Within transition-state theory on HSE06-D3(BJ)//r²SCAN+rVV10, tetrakis(dimethylamido)hafnium adsorbed on a full inhibitor layer of trimethoxy(propyl)silane (bound by Si(nPr)(OMe)3 + H* → SiC5H13O2* + CH4O; 2.8 per nm²), less one molecule per cell, on amorphous SiO₂ with 4.1 OH/nm² (A = 1.45 nm², P = 10 Pa) (remark: not checked against measurements; one patch of a glass that a learned potential made; the slab has a lower form; with estimated vibrations) is found to have a lg θ_eq for molecular adsorption at 250 °C, with no reactions considered of -7.7.
MoCl5 adsorbed on amorphous Ta₂O₅ with 4.7 OH/nm² (A = 1.27 nm², P = 10 Pa) was studied in transition-state theory on optB88-vdW//r²SCAN+rVV10 (remark: not checked against measurements; includes a surface proton's move; one patch of a glass that a learned potential made; the slab has a lower form), where its lg θ_eq for molecular adsorption at 250 °C, with no reactions considered equals 0.0.
Tetrakis(dimethylamido)hafnium adsorbed on a full inhibitor layer of 1-hexyne (bound by BuCCH → C6H9* + ½ H2; 5.4 per nm²) on bare (110) face of tungsten (A = 1.48 nm², P = 10 Pa) was studied in transition-state theory on optB88-vdW//r²SCAN+rVV10 (remark: not checked against measurements; with estimated vibrations), where its lg θ_eq for molecular adsorption at 250 °C, with no reactions considered equals -7.9.
Within transition-state theory on optB88-vdW//r²SCAN+rVV10, pyrrole adsorbed on bare (110) face of molybdenum (A = 1.12 nm², P = 10 Pa) (remark: not checked against measurements) is found to have a lg θ_eq for molecular adsorption at 250 °C, with no reactions considered of 0.0.
Within transition-state theory on optB88-vdW//r²SCAN+rVV10, MoOCl4 adsorbed on a full inhibitor layer of ethanol (bound by EtOH + OH* → C2H5O* + H2O; 5.4 per nm²) on amorphous Al₂O₃ with 7.2 OH/nm² (A = 1.11 nm², P = 10 Pa) (remark: not checked against measurements; one patch of a glass that a learned potential made; the slab has a lower form; with estimated vibrations) is found to have a lg θ_eq for molecular adsorption at 400 °C, with no reactions considered of -8.1.
H2 adsorbed on a full inhibitor layer of 3-hexyne (bound by hexyne + H* → C6H11*; 2.5 per nm²) on amorphous HfO₂ with 6.7 OH/nm² (A = 1.19 nm², P = 10 Pa) was studied in transition-state theory on ωB97M-V//r²SCAN+rVV10 (remark: r2SCAN+rVV10 missed its lab check on layers' densities and losses; one patch of a glass that a learned potential made), where its lg θ_eq for molecular adsorption at 250 °C, with no reactions considered equals -7.9.
Butanethiol adsorbed on bare (110) face of tantalum (A = 1.23 nm², P = 10 Pa) was studied in transition-state theory on optB88-vdW//r²SCAN+rVV10 (remark: not checked against measurements), where its lg θ_eq for molecular adsorption at 250 °C, with no reactions considered equals 0.0.
Within transition-state theory on HSE06-D3(BJ)//r²SCAN+rVV10, tetrakis(dimethylamido)hafnium adsorbed on a full inhibitor layer of hexafluoroacetylacetone (enol) (bound by Hhfac + NH2* → C5HO2F6* + NH3; 1.7 per nm²) on amorphous Si3N4 with 4.3 NH2 and 4.3 NH per nm² (1.16 nm² cell, gas at 10 Pa) (remark: not checked against measurements; one patch of a glass that a learned potential made; the slab has a lower form; with estimated vibrations) is found to have a lg θ_eq for molecular adsorption at 250 °C, with no reactions considered of -10.4.
Tricarbonyl(trimethylenemethane)ruthenium adsorbed on a full inhibitor layer of trimethoxy(propyl)silane (bound by Si(nPr)(OMe)3 + H* → SiC5H13O2* + CH4O; 2.0 per nm²) on amorphous TiO₂ with 4.1 OH/nm² (A = 1.46 nm², P = 10 Pa) was studied in transition-state theory on ωB97M-V//r²SCAN+rVV10 (remark: not checked against measurements; one patch of a glass that a learned potential made; with estimated vibrations), where its lg θ_eq for molecular adsorption at 250 °C, with no reactions considered equals -7.5.
RuO4 adsorbed on a full inhibitor layer of butylphosphonic acid (bound by BuPO3H2 → PC4H10O3* + ½ H2; 5.4 per nm²), less one molecule per cell, on bare (111) face of copper (A = 1.48 nm², P = 10 Pa) was studied in transition-state theory on optB88-vdW//r²SCAN+rVV10 (remark: not checked against measurements; it binds more strongly between the inhibitors; the adsorbed precursor is ionized, so this holds only at about one per cell; the reference layer relaxed to a lower form; with estimated vibrations), where its lg θ_eq for molecular adsorption at 250 °C, with no reactions considered equals -4.6.
Within transition-state theory on optB88-vdW//r²SCAN+rVV10, H2 adsorbed on amorphous WO3 with 4.1 OH per nm² (a model of tungsten's native oxide), carrying the product of O-H* + Ru(EtCp)2 → O-Ru(EtCp)* + EtCpH (A = 1.46 nm², P = 10 Pa) (remark: not checked against measurements; one patch of a glass that a learned potential made) is found to have a lg θ_eq for molecular adsorption at 250 °C, with no reactions considered of -7.8.
MoO2Br2 adsorbed on a full inhibitor layer of butanethiol (bound by BuSH → C4H9S* + ½ H2; 5.6 per nm²), less one molecule per cell, on TiN (100), bare (A = 1.78 nm², P = 10 Pa) was studied in transition-state theory on rev-vdW-DF2//r²SCAN+rVV10 (remark: not checked against measurements; it binds more strongly between the inhibitors; its electronic state is in doubt; rates may be too high at low temperature; the reference layer relaxed to a lower form; with estimated vibrations), where its lg θ_eq for molecular adsorption at 400 °C, with no reactions considered equals -11.0.